First-principles data

At the r²SCAN+U level, Cu₂Co₃O₅ (space group P-3m1) shows a magnetic moment of 0.00 μB/atom. At the r²SCAN+rVV10 level, ScAlZrSe5 (space group P21/m) shows a magnetic moment of 0.00 μB/atom. At the r²SCAN+U level, ZrTiVO₆ (space group C2) shows a magnetic moment of 0.11 μB/atom. According to DFT (r2SCAN), In₉B (space group P-3m1) has a magnetic moment of 0.00 μB/atom.